Calculated properties

Crystal, Space group, System, Method, Remark, Result
In4 P4 Se1 Zn1, No. 160, biaxially strained by +0.8% in the (0001) plane, PET-OMat-S (machine-learned potential), -, cell volume per atom 26.3 Å³/atom
Ti2PdNi3Al2, P3m1, +1% uniaxial strain along [1-100], PET-OMAD-S (machine-learned potential), -, ΔE vs. the undeformed cell 0.713 meV/atom; axial stress under uniaxial loading (tensile positive) 1.697 GPa
Hf1 Mn2 Sb2, No. 139, -, PBEsol+DMFT, -, largest screened d-shell local moment in the paramagnetic phase 3.440 Bohr magnetons; instantaneous d-shell moment (maximum over sites) 3.599 Bohr magnetons
Cd1 F6 Zr1, No. 163, "-1.5% (0001) biaxial strain, out-of-plane dimension fixed", WC, -, theoretical bandgap 5.93 eV
In2Al5P3As4, R3m, at 3 GPa, EV93, -, conduction-band effective mass 0.37 mₑ
hexagonal WO3, No. 191, applied [1-100]–[0001] shear of +3.38%, HSE06 hybrid DFT, doubtful, harmonic mean of the directional hole effective masses 1.736 mₑ
Au1 Cu1 Fe2 O4, No. 187, -, PBEsol+DMFT, -, largest screened d-shell local moment in the paramagnetic phase 4.742 Bohr magnetons; instantaneous d-shell moment (maximum over sites) 4.766 Bohr magnetons
Nb2 Pt3 S8, No. 164, -, r2SCAN+rVV10, doubtful, harmonic mean of the directional hole effective masses 1.851 mₑ
Fe1 Pd2 Zr1, No. 139, -, DFT (PBEsol), -, K0 177 GPa
Br1 Hg1, No. 139, in the HgCl lattice, r2SCAN+rVV10, -, harmonic mean of the directional hole effective masses 0.499 mₑ
Ru9Pt, P-6m2, -, GFN1-xTB (tight binding), -, cell volume per atom 14.6 Å³/atom
CH4N2O, Pnma, at 4 GPa, HSE06+D3, -, cell volume per atom 6.9 Å³/atom
Lu5Se4S, I4/mmm, -, DFT (PBEsol), -, formation enthalpy -1.68 eV per atom
Ni4 Rh1 Ta1, No. 216, -, r2SCAN meta-GGA, -, "near-Fermi-level density of states (DOS, window half-width ≈ 0.2 eV) 1.026 states/eV per atom"
GaAl7N2As6, Pm, -, OFR2, -, "near-Fermi-level density of states (DOS, window half-width ≈ 0.4 eV) 0.099 states/eV per atom"
Zn3CdHgSeTe4, Pm, +1.5% uniaxial strain along [010], SevenNet-l3i5 (machine-learned potential), -, cell volume per atom 31.3 Å³/atom